CaMg3O2S2 [C2] / DFT-PBEsol / electron effective mass m*: 0.28 m_0
Be3MgP2N6 [No. 1] / DFT-r2SCAN (remark: doubtful) / electron effective mass m*: 0.59 m_0
Mg2Si2PAs3 [No. 5] / DFT-PBEsol / electron effective mass m*: 0.34 m_0
HgNa2Cs2P2 [No. 166] / r²SCAN+D3(BJ) / electron effective mass m*: 0.35 m_0
HfRb2ClBr5 [No. 107] / r²SCAN+D3(BJ) (remark: doubtful) / electron effective mass m*: 1.30 m_0
Cd3SbCl3 [No. 6] / TASK / electron effective mass m*: 0.30 m_0
PbLa2SnO6 [R3] / DFT (LDA) / electron effective mass m*: 1.94 m_0
Lu2Sc2N2O3 [Cm] / OFR2 / electron effective mass m*: 1.04 m_0
SrSc2O4 [P21/m] / DFT-r2SCAN / electron effective mass m*: 1.41 m_0
Sr3SeTe2 [P-3m1] / PBEsol+D3(BJ) / electron effective mass m*: 0.36 m_0
NaLiCd3O4 [Cm] / DFT-PBEsol / electron effective mass m*: 0.18 m_0
HgB2C8P8 [No. 164] / HSE06+D3(BJ) / electron effective mass m*: 1.28 m_0